First-principles data

TiN(111), with a full layer of O in the places of the next N, and H on one O in three, N atom (in C8H27HfN4; bonded to H, 2 C and Hf; donating an H bond to O; one of 3 alike) of reacted Hf(NMe2)4 (turned into C8H27HfN4 (with H3 from the slab, on O)), coverage 0.62 per nm² by PBEsol ΔSCF on r²SCAN+rVV10 geometries (remark: not checked against measurements; an idealized termination; other products may be lower; the hole is probably overscreened in this small cell) → vacuum-referenced N 1s binding-energy shift (work function of the adsorbate-free surface added) vs. N bonded to 2 C and Hf in gas-phase tetrakis(dimethylamino)hafnium 1.38 eV
2H-aluminum nitride, defect pair of a Si-on-Al substitution and a Hf-on-Al substitution, charge 0, atom: N with 1 Si at 1.83 Å, 2 Al at 1.85 to 1.87 Å and 1 Hf at 2.10 Å, 1.8 Å from the defect by r²SCAN ΔSCF (remark: such values missed their lab check) → N 1s core-level binding energy shift from the defect-free crystal -0.24 eV, initial-state term of ΔE_B(N 1s) (defective minus perfect crystal) 0.12 eV, final-state relaxation contribution to the N 1s BE shift from the perfect-lattice value -0.36 eV
clean β-Si3N4(10-10) surface, N atom (in C6H6N; bonded to H and C, and to Si of the surface) of reacted aniline (split into C6H6N (on Si) and H (on N)), 0.76 nm⁻² coverage by HSE06 ΔSCF on r²SCAN+rVV10 geometries (remark: not checked against measurements; other products may be lower) → ΔE_B(N 1s) relative to N bound to 2 H and C in aniline vapor -0.17 eV
α-Al2O3 (0001) (hydroxylated, bridging OH: 15.3 nm⁻²), N atom (bonded to 3 C and Al) of intact adsorbed AlH3(NMe3), 0.73 nm⁻² coverage by HSE06 ΔSCF on r²SCAN+rVV10 geometries (remark: not checked against measurements) → core-level N 1s binding-energy shift (relative to N bonded to 3 C and Al in gaseous AlH3(NMe3)) -1.65 eV
hydroxylated monoclinic HfO2(-111) surface (2.3 terminal OH/nm², 2.3 bridging OH/nm²), N atom (in C9H17HfN2; bonded to 2 C and Hf, and to Hf of the surface; one of 2 alike) of the adsorbed product of the step O-H* + HfCp(NMe2)3 → O-Hf(C5H5)(NMe2)2* + HNMe2, 0.76 nm⁻² coverage by PBEsol ΔSCF on r²SCAN+rVV10 geometries (remark: not checked against measurements; the product may have lower forms) → nitrogen 1s core-electron binding-energy shift relative to N bonded to 2 C and Hf in gaseous HfCp(NMe2)3, averaged over 3 such atoms 0.14 eV
hydroxylated hexagonal La2O3(0001), with 10.0 OH per nm², N atom (in C8H20N2OTa; bonded to C and Ta; accepting an H bond from O) of the adsorbed product of the step O-Ta(NtBu)(NEt2)2* + H2O → O-Ta(NtBu)(NEt2)(OH)* + HNEt2 (earlier: Ta(NtBu)(NEt2)3 binds at O-H and loses NEt2 as HNEt2), coverage 0.83 per nm² by r²SCAN ΔSCF on r²SCAN+rVV10 geometries (remark: not checked against measurements; one of several forms of this termination; the surface is metastable, as it has a lower form; the product may have lower forms; a little less sure, as it converged slowly) → core-level N 1s binding-energy shift (relative to N bonded to C and Ta in gaseous Ta(NtBu)(NEt2)3) -1.70 eV, final-state (screening) part of the N 1s shift (relative to N bonded to C and Ta in gaseous Ta(NtBu)(NEt2)3) -0.78 eV
Si3N4 on the polar faces of Al0.25Ga0.75N, N atom (bonded to 3 Si at 1.66 to 1.76 Å; 5.3 Å from the defect's centre; 5.4 Å into the amorphous Si3N4 from the interface at the metal face (0001) of Al0.25Ga0.75N) at an N vacancy (charge -1; 3.7 Å into the amorphous Si3N4 from the interface at the N face (000-1) of Al0.25Ga0.75N) in a stack by PBEsol ΔSCF on HSE06 geometries (remark: atoms' shifts narrowly missed their lab check; one small model of the interface) → N 1s CLS vs. the same atom with the defect absent -0.08 eV, initial-state contribution to the N 1s core-level shift relative to the same atom without the defect -0.08 eV, final-state contribution to the N 1s core-level shift relative to the same atom without the defect 0.00 eV
fully strained Al0.25Ga0.75N epilayer on GaN(0001), N atom (bonded to 4 Ga at 1.91 to 1.99 Å; 2.3 Å from the defect's centre; 1.6 Å into the GaN from the interface at the Ga face (0001) of GaN) at interstitial H (charge -1; 2.9 Å into the GaN from the interface at the Ga face (0001) of GaN) in a stack by HSE06 ΔSCF (remark: atoms' shifts narrowly missed their lab check; one small model of the interface; the alloy is an ordered stand-in) → N 1s BE shift (reference: mean line position inside defect-free GaN) -0.54 eV
bare Si0.5Ge0.5(100), with buckled dimers (p(2×2)), N atom (bonded to 2 H and N) of intact adsorbed N2H4, coverage 0.82 per nm² by PBEsol ΔSCF on r²SCAN+rVV10 geometries (remark: not checked against measurements; one random arrangement of the alloy; less sure, as electrons probably drifted into a level that the hole pulls down) → N 1s XPS chemical shift referenced to the N atom bonded to N and 2 H in the free N2H4 molecule -0.71 eV
Si3N4 on polar-face GaN, N atom (bonded to 2 Si at 1.73 to 1.77 Å and 1 Ga at 1.92 Å; 2.5 Å from the defect's centre; 1.2 Å into the amorphous Si3N4 from the interface at the Ga face (0001) of GaN) at an N vacancy (charge -1; 3.4 Å into the amorphous Si3N4 from the interface at the Ga face (0001) of GaN) in a stack by HSE06 ΔSCF (remark: atoms' shifts narrowly missed their lab check; one small model of the interface; includes this model's interface dipole) → N 1s BE shift (reference: mean line position inside defect-free GaN) -0.90 eV
wurtzite gallium nitride, defect pair of Be at an interstitial site and an In-on-Ga substitution, charge +2, atom: N with 1 Be at 1.63 Å, 3 Ga at 2.02 to 2.03 Å and 1 In at 2.21 Å, 1.6 Å from the defect by HSE06 ΔSCF on r²SCAN geometries (remark: such values missed their lab check) → N 1s core-level binding energy shift from the defect-free crystal 1.32 eV
Si3N4 on Si(001), N atom (bonded to 3 Si at 1.73 to 1.74 Å; 2.8 Å from the defect's centre; 3.7 Å into the amorphous Si3N4 from the other interface) at an N vacancy (charge 0; spin moment 1 μB; 4.3 Å into the amorphous Si3N4 from the interface) in a stack by HSE06 ΔSCF (remark: atoms' shifts narrowly missed their lab check; one small model of the interface; the mean of any spin-split line) → N 1s CLS vs. the same atom with the defect absent 0.02 eV
TaN(001)/a-HfO2/TaN(001) (+4.8 O/nm²), N atom (bonded to 4 Ta at 2.02 to 2.15 Å; 2.7 Å from the defect's centre; 0.4 Å into the electrode from the electrode's outer plane) at interstitial N (1.6 Å into the amorphous HfO2 from the electrode's outer plane) in a stack by LAK ΔSCF on r²SCAN geometries (remark: atoms' shifts narrowly missed their lab check; one small model of the interface; the stack has a lower, rebuilt form; includes a wider rearrangement of the stack) → N 1s CLS vs. the same atom with the defect absent -1.07 eV
(101) face of alpha-cristobalite SiO2 with 2.4 O-bound trimethylsilyl groups and 2.4 OH groups per square nanometre, N atom (in a molecule with no bond to the surface; bonded to N and C) of intact adsorbed benzotriazole, 0.61 nm⁻² coverage by PBEsol ΔSCF on r²SCAN+rVV10 geometries (remark: not checked against measurements; one of several forms of this termination) → core-level N 1s binding-energy shift (relative to N bonded to N and C in gaseous benzotriazole) -0.68 eV
(111) facet of In2O3 in the bixbyite structure, hydroxylated to 3.4 bridging OH per nm², N atom (in C8H25HfN4; bonded to 2 C and Hf, and to In of the surface) of reacted Hf(NMe2)4 (turned into C8H25HfN4 (with H from the slab, on In and O)), 0.56 nm⁻² coverage by HSE06 ΔSCF on r²SCAN+rVV10 geometries (remark: not checked against measurements; other products may be lower) → N 1s core-electron binding energy shift (ΔCEBE) relative to N coordinated by 2 C and one Hf in the free TDMAH molecule -0.86 eV
monoclinic HfO2(010) between TiN(001) electrodes with 3.7 more O per nm², N atom (bonded to 5 Ti at 2.05 to 2.10 Å; 2.2 Å from the defect's centre; 4.2 Å into the electrode from the electrode's outer plane) at a Ti vacancy (4.2 Å into the electrode from the electrode's outer plane) in a stack by r²SCAN ΔSCF (remark: atoms' shifts narrowly missed their lab check; one small model of the interface) → N 1s CLS vs. the same atom with the defect absent -0.60 eV
bare Si(100), with buckled dimers (p(2×2)), N atom (in C9H17HfN2; bonded to 2 C and Hf) of the adsorbed product of the step HfCp(NMe2)3 → Hf(C5H5)(NMe2)2* + NMe2*, coverage 0.85 per nm² by r²SCAN ΔSCF on r²SCAN+rVV10 geometries (remark: not checked against measurements; the product may have lower forms) → nitrogen 1s core-electron binding-energy shift relative to N bonded to 2 C and Hf in gaseous HfCp(NMe2)3, averaged over 3 such atoms 0.61 eV, initial-state component of the N 1s core-level shift (CLS) with respect to N bonded to 2 C and Hf in the free HfCp(NMe2)3 molecule, averaged over the 3 such atoms 2.16 eV, screening contribution to the N 1s binding-energy shift relative to N bonded to 2 C and Hf in cyclopentadienyltris(dimethylamido)hafnium vapour, averaged over 3 such atoms -1.55 eV
clean β-Ga2O3(010) surface, N atom (in H8NSi3; bonded to 3 Si, and to Ga of the surface) of reacted trisilylamine (split into H8NSi3 (on Ga and O) and H (on Ga)), 0.73 nm⁻² coverage by PBEsol ΔSCF on r²SCAN+rVV10 geometries (remark: not checked against measurements; the surface is metastable, as it has a lower form; other products may be lower) → N 1s BE shift from N with 3 bonded Si neighbors in SiH3(NSi2H6) vapor 1.02 eV
hydroxylated monoclinic ZrO2(001), with 7.5 bridging OH per nm², N atom (in C6H17HfN2O; bonded to 2 C and Hf; one of 2 alike) of the adsorbed product of the step O-Hf(NEtMe)3* + H2O → O-Hf(NEtMe)2(OH)* + HNEtMe (earlier: Hf(NEtMe)4 binds at O-H and loses NEtMe as HNEtMe), coverage 0.93 per nm² by r²SCAN ΔSCF on r²SCAN+rVV10 geometries (remark: not checked against measurements; the product may have lower forms) → N 1s binding energy shift vs. N bound to 2 C and Hf in gaseous TEMAH -0.62 eV, initial-state component of the N 1s XPS chemical shift relative to nitrogen bonded to 2 C and Hf in gaseous tetrakis(ethylmethylamido)hafnium 0.20 eV, final-state contribution to the N 1s core-level shift relative to N bonded to 2 C and Hf in gas-phase Hf(NEtMe)4 -0.82 eV
hydroxylated anatase TiO2 (001) facet with 4.7 singly coordinated OH groups per nm², N atom (in C12H30N3Ti; bonded to 2 C and Ti; one of 3 alike) of the adsorbed product of the step O-H* + Ti(NEt2)4 → O-Ti(NEt2)3* + HNEt2, 0.78 nm⁻² coverage by PBEsol ΔSCF on r²SCAN+rVV10 geometries (remark: not checked against measurements; the real surface's full reconstruction is left out; the product may have lower forms) → core-level N 1s binding-energy shift (relative to N bonded to 2 C and Ti in gaseous Ti(NEt2)4) 0.19 eV
Ir(111) slab with a p(2×2) array of O adatoms in threefold fcc positions (¼ monolayer), N atom (bonded to 2 C and Si) of intact adsorbed SiH3(NEt2), 0.98 nm⁻² coverage by PBEsol ΔSCF on r²SCAN+rVV10 geometries (remark: not checked against measurements; at best metastable, as a reacted form is lower) → core-level N 1s binding-energy shift (relative to N bonded to 2 C and Si in gaseous SiH3(NEt2), after adding the adsorbate-free surface's work function) -0.08 eV
clean Pt(111), N atom (bonded to 3 Pt of the surface) of adsorbed atomic N, 0.94 nm⁻² coverage by r²SCAN ΔSCF on r²SCAN+rVV10 geometries (remark: not checked against measurements) → shift in N 1s core ionisation energy (binding energy plus adsorbate-free surface work function) relative to nitrogen attached to 3 H in NH3 gas -2.32 eV, N 1s binding-energy shift excluding final-state relaxation, with the pre-adsorption surface work function added (reference: N bonded to 3 H in gas-phase NH3) 3.80 eV, final-state (FS) term of the N 1s CLS (ref. N bound to 3 H in NH3 gas, adsorbate-free surface WF added) -6.12 eV
bare W(110), N atom (in C2H6N; bonded to 2 C, and to 2 W of the surface) of reacted Ta(NMe2)5 (split into C8H24N4Ta (on W) and C2H6N (on W)), coverage 0.88 per nm² by PBEsol ΔSCF on r²SCAN+rVV10 geometries (remark: not checked against measurements; other products may be lower) → core-level N 1s binding-energy shift (relative to N bonded to 2 C and Ta in gaseous Ta(NMe2)5, a mean over 5 such atoms, after adding the adsorbate-free surface's work function) 0.99 eV
amorphous InGaZnO4 with 6.9 OH groups/nm², N atom (in C7H11NZr; bonded to 2 C and Zr, and to Ga of the surface) of the adsorbed product of the step O-H* + O-Zr(C5H5)(NMe2)2* → (O)2Zr(C5H5)(NMe2)* + HNMe2 (earlier: ZrCp(NMe2)3 binds at O-H and loses NMe2 as HNMe2), 0.86 nm⁻² coverage by PBEsol ΔSCF on r²SCAN+rVV10 geometries (remark: not checked against measurements; one small patch, and a learned potential made the glass; the surface is metastable, as it has a lower form; the product may have lower forms) → shift in N 1s binding energy from N bonded to 2 C and Zr in gas-phase ZrCp(NMe2)3 (mean over 3 atoms) 1.07 eV
Ge(100)-p(2×2) (clean, buckled dimers), N atom (bonded to 2 N) of intact adsorbed benzotriazole, 0.78 nm⁻² coverage by HSE06 ΔSCF on r²SCAN+rVV10 geometries (remark: not checked against measurements; less sure, as electrons probably drifted into a level that the hole pulls down) → core-level N 1s binding-energy shift (relative to N bonded to 2 N in gaseous benzotriazole) -0.91 eV